First-principles data

When the magnesium tin oxide MgSnO2 (P4mm) is calculated with rev-vdW-DF2, the cell volume per atom is 16.4 A^3/atom.